Computed values

[r2SCAN] ordered Ta₂.₅Nb₂.₅Mo [P4/mmm]: magnetic moment per atom = 0.0 μB/atom